mBEEF run on orthorhombic Hf2MoPtSi2 (Pmc2_1) finished: D(E) averaged from about 0.4 eV below to about 0.4 eV above EF = 0.634 states/eV per atom
BEEF-vdW run on hexagonal Br3Ru (P6_3/mcm) finished: D(E) averaged from about 0.4 eV below to about 0.4 eV above EF = 0.749 states/eV per atom
DFT (PBEsol) run on orthorhombic Co3Ga2Mn (Cmmm) finished: D(E) averaged from about 0.4 eV below to about 0.4 eV above EF = 0.651 states/eV per atom, degree of spin polarisation around EF = 38.70 %, maximum spin magnetic moment on a single atom = 2.819 μB
DFT (r2SCAN) run on triclinic Fe4Ni5Rh4 (P-1), neutral nickel vacancy (next to 5 Fe, 4 Ni and 3 Rh), 26-atom supercell finished: D(E) averaged from about 0.4 eV below to about 0.4 eV above EF = 0.722 states/eV per atom, degree of spin polarisation around EF = -35.47 %, total magnetization of the cell = 38.25 μB, maximum spin magnetic moment on a single atom = 3.286 μB
DFT (LDA) run on Cu3Au-type Ir3Ti finished: D(E) averaged from about 0.4 eV below to about 0.4 eV above EF = 0.746 states/eV per atom
r2SCAN+D3(BJ) run on orthorhombic MoNb2S8V (Pmm2), arsenic on the sulfur site (next to 1 Mo and 2 Nb), with 6.25% arsenic finished: D(E) averaged from about 0.4 eV below to about 0.4 eV above EF = 0.412 states/eV per atom, degree of spin polarisation around EF = -16.01 %, total magnetization of the cell = 3.916 μB, maximum spin magnetic moment on a single atom = 1.316 μB
DFT (r2SCAN) run on orthorhombic AuMg2 (Pnma) finished: D(E) averaged from about 0.4 eV below to about 0.4 eV above EF = 0.315 states/eV per atom
BEEF-vdW run on orthorhombic MoS8SnW2 (Pmm2), iodine on the sulfur site (next to 1 Mo and 2 W), 1-in-16 replacement finished: D(E) averaged from about 0.4 eV below to about 0.4 eV above EF = 0.278 states/eV per atom
HSEsol run on trigonal MnP2Ti6 (P31m), tungsten on the titanium site (12-fold site), 1-in-18 replacement (remark: doubtful: the cell isn't fully relaxed) finished: D(E) averaged from about 0.4 eV below to about 0.4 eV above EF = 0.593 states/eV per atom
DFT (PBEsol) run on Zr4MoIn3 (P4/mmm) finished: D(E) averaged from about 0.4 eV below to about 0.4 eV above EF = 0.646 states/eV per atom
DFT (PBEsol) run on monoclinic Al8Ni3 (C2/m), neutral nickel vacancy (next to 11 Al and 1 Ni), 33-atom supercell finished: D(E) averaged from about 0.4 eV below to about 0.4 eV above EF = 0.474 states/eV per atom
optPBE-vdW run on orthorhombic AlCTi3 (Cmcm), silicon on the carbon site, 1-in-6 replacement finished: D(E) averaged from about 0.4 eV below to about 0.4 eV above EF = 0.721 states/eV per atom
hybrid DFT (HSE06) run on orthorhombic Ir2Si (Pnma), iron on the silicon site, 1-in-8 replacement finished: D(E) averaged from about 0.4 eV below to about 0.4 eV above EF = 0.294 states/eV per atom, degree of spin polarisation around EF = 9.56 %, total magnetization of the cell = 5.172 μB, maximum spin magnetic moment on a single atom = 3.666 μB
DFT (r2SCAN) run on rhombohedral CGaZr2 (R-3m) finished: D(E) averaged from about 0.4 eV below to about 0.4 eV above EF = 0.329 states/eV per atom
DFT (r2SCAN) run on rhombohedral Ba8CuPd3 (R-3m), neutral interstitial palladium, 24-atom supercell finished: D(E) averaged from about 0.4 eV below to about 0.4 eV above EF = 0.670 states/eV per atom
DFT (LDA) run on trigonal C3GeSi3Sn (P3m1) finished: D(E) averaged from about 0.4 eV below to about 0.4 eV above EF = 0.130 states/eV per atom
SCAN+rVV10 run on NbSeS (Cm) finished: D(E) averaged from about 0.4 eV below to about 0.4 eV above EF = 0.712 states/eV per atom
DFT (r2SCAN) run on monoclinic As2CaPd (P2_1/m) finished: D(E) averaged from about 0.4 eV below to about 0.4 eV above EF = 0.329 states/eV per atom
DFT (r2SCAN) run on Sc3Zn2Ga (P-3m1), neutral N interstitial, 36-atom cell finished: D(E) averaged from about 0.4 eV below to about 0.4 eV above EF = 0.600 states/eV per atom
DFT (PBEsol) run on tetragonal AgIn3Ti12 (P4/mmm) finished: D(E) averaged from about 0.4 eV below to about 0.4 eV above EF = 1.316 states/eV per atom
DFT (r2SCAN) run on tetragonal CuDySb2 (P4/nmm) finished: D(E) averaged from about 0.4 eV below to about 0.4 eV above EF = 0.658 states/eV per atom, degree of spin polarisation around EF = -53.21 %, maximum spin magnetic moment on a single atom = 4.713 μB
DFT (r2SCAN) run on MnSn2 (I4/mcm) finished: D(E) averaged from about 0.4 eV below to about 0.4 eV above EF = 0.618 states/eV per atom, degree of spin polarisation around EF = -31.32 %, maximum spin magnetic moment on a single atom = 3.413 μB [experimental value: ordered moment 2.33 μB (for Mn)]
r2SCAN+SOC run on Ba2Au2SnAs (P-6m2) (remark: doubtful) finished: D(E) averaged from about 0.4 eV below to about 0.4 eV above EF = 0.431 states/eV per atom
DFT (LDA) run on Zr2Sn (P63/mmc), Hf substituting for Zr (11-fold site), 1 in 24 finished: D(E) averaged from about 0.4 eV below to about 0.4 eV above EF = 0.689 states/eV per atom
DFT (r2SCAN) run on MnCoNi6 (C2/m), neutral Co-on-Mn antisite, 32-atom cell finished: D(E) averaged from about 0.4 eV below to about 0.4 eV above EF = 0.898 states/eV per atom, degree of spin polarisation around EF = -66.56 %, total magnetization of the cell = 37.82 μB, maximum spin magnetic moment on a single atom = 3.634 μB
hybrid DFT (HSE06) run on A15 GeV3 (Pm-3n), lithium on the germanium site, 1-in-8 replacement finished: D(E) averaged from about 0.4 eV below to about 0.4 eV above EF = 0.886 states/eV per atom
DFT (LDA) run on cubic CaIn5O8 (F-43m), zinc on the indium site (4-fold site), 1-in-20 replacement (remark: doubtful: the k-mesh, or the interpolation on it, may be too coarse) finished: D(E) averaged from about 0.4 eV below to about 0.4 eV above EF = 0.082 states/eV per atom
MVS run on Ti4Co7Ge6 (Im-3m), Sn substituting for Co (6-fold site), 1 in 14 finished: D(E) averaged from about 0.4 eV below to about 0.4 eV above EF = 0.728 states/eV per atom, degree of spin polarisation around EF = -15.32 %, maximum spin magnetic moment on a single atom = 1.243 μB
DFT (PBEsol) run on La3Ru (Pnma), Zr substituting for La (site 1 of 2), 4.17% Zr finished: D(E) averaged from about 0.4 eV below to about 0.4 eV above EF = 1.140 states/eV per atom
HISS run on monoclinic NbSe2Te2W (Cm), bismuth on the selenium site (site 1 of 4), with 12.5% bismuth (remark: doubtful: the cells may differ in a second way, such as a distortion that only some of them made, so their differences needn't come from the stated change) finished: D(E) averaged from about 0.4 eV below to about 0.4 eV above EF = 0.257 states/eV per atom
vdW-DF-cx run on Ca5Ir3S4O8 (Amm2) finished: D(E) averaged from about 0.4 eV below to about 0.4 eV above EF = 0.559 states/eV per atom, degree of spin polarisation around EF = -0.82 %
hybrid DFT (HSE06) run on monoclinic SSnTe (C2), neutral tin on the tellurium site (site 2 of 2), 24-atom supercell (remark: doubtful: the average over energy may be far from the value at the Fermi level itself, and can even change the other way) finished: D(E) averaged from about 0.4 eV below to about 0.4 eV above EF = 0.110 states/eV per atom